When the reaction CH2C(O)O* + O* → CHC(O)O* + OH* on Ru(10-11) is calculated with harmonic transition-state theory on optB88-vdW//rev-vdW-DF2 (remark: the same calculation in rev-vdW-DF2 missed its lab check on barriers), the log10 of the forward rate constant in s⁻¹ at 200 °C, per site at unit coverages is -2.7, the log10 of the forward rate constant in s⁻¹ at 300 °C, per site at unit coverages is 0.2, the log10 of the forward rate constant in s⁻¹ at 400 °C, per site at unit coverages is 2.2 and the log10 of the reverse reaction rate per site in s⁻¹ at unit coverages and 300 °C is 5.0.
We ran harmonic transition-state theory on r²SCAN+rVV10//rev-vdW-DF2 on the dissociation step *CHC(C)O → *CCO + *CH on O/Rh(211) with 16.9 O atoms per nm² already on the surface (1.07 nm² cell) (remark: the same calculation in rev-vdW-DF2 missed its lab check on clean surfaces' barriers; the surface itself rearranges; the layer rearranges into a higher form than its reference, and a lower one may exist; an adsorbed state may be short-lived; the layer has a lower arrangement that the search missed; the energy of spin polarization is rev-vdW-DF2's; may include a further rebuilding of the surface; the layer is metastable; the slab's lower magnetic state isn't used) and found that its log10 of the rate constant of the forward reaction in s⁻¹ at 200 °C is 5.2, its log10 of the rate constant of the forward reaction in s⁻¹ at 300 °C is 6.7 and its log10 of the rate constant of the forward reaction in s⁻¹ at 400 °C is 7.8.
We ran harmonic transition-state theory on rev-vdW-DF2 on H transfer from adsorbed acac to the Mo(321) surface to form adsorbed CH₃C(O)CHC(CH₂)O (acac: acetylacetonate) (remark: this method missed its lab check on barriers) and found that its log10 of the rate constant of the forward reaction in s⁻¹ at 200 °C is 10.0, its log10 of the rate constant of the forward reaction in s⁻¹ at 300 °C is 10.5, its log10 of the rate constant of the forward reaction in s⁻¹ at 400 °C is 10.9 and its log10 of the reverse reaction rate per site in s⁻¹ at unit coverages and 300 °C is 4.2.